DFT results

copper in Fm-3m, no. 225, step-edge kink (close-packed B step with triangular microfacets) on the (111) facet, derived from the unreconstructed high-index (17 19 9) face with one kink every 11.4 Å and 7.3 Å wide terraces by RPBE on rescaled PBEsol geometries (remark: the same calculation in r2SCAN+rVV10 missed its lab check; not converged with the slab's thickness or the k-mesh) → average thermal kink spacing estimated at 25 °C for non-interacting kinks 10 nm